First-principles data

FeBiO₄ in No. 88 by r2SCAN+U → maximum spin moment within an atomic sphere 3.83 μB
CaSb₂O₄ in No. 135 by r2SCAN → occupation n_5s per Sb atom 1.5, centroid of the occupied Sb 5s PDOS (E_VBM = 0) -6.05 eV, occupation n_5p per Sb atom 1.6, centroid of the occupied Sb 5p PDOS (E_VBM = 0) -3.22 eV, occupation n_2p per O atom 5.1, centroid of the occupied O 2p PDOS (E_VBM = 0) -2.65 eV